Simulation summary

- Mg4 cluster adsorbed on monolayer MoSe2, most stable 3D or vertical isomer: r2SCAN+rVV10 shortest Mg-Mg distance in the cluster 2.89 Å, nearest-neighbour distance to surface Se 2.74 Å, Q_Bader of the cluster 2.50 e, Hirshfeld-partitioned net spin moment on the supported cluster 0.0 μ_B, energy to detach the cluster from the support with its shape held frozen (positive if bound) 1.97 eV